Calculated properties

clean Cu(111) surface versus an a-SiO$_2$ surface with 4.1 OH groups per nm², initial uptake of TaCl5 after the inhibitor butanethiol (100 Pa; a layer with a one-molecule gap in each cell wherever it stays), precursor gas at 10 Pa / transition-state theory on r2SCAN+rVV10 (no better than guessing on published processes) (remark: this method missed its lab check on sticking probabilities; first steps on ideal surfaces, not a film's selectivity; one patch of a glass that a learned potential made; the limits are for a further step that takes 1 s or no time; the slab has a lower form; this approach missed its lab check on selectivity) / lower limit of log10 of the uptake-rate ratio Cu(111)/SiO$_2$ at 250 °C: -19.2 / upper end of the range of log10(rate on Cu(111) / rate on SiO$_2$) for uptake at 250 °C: -6.9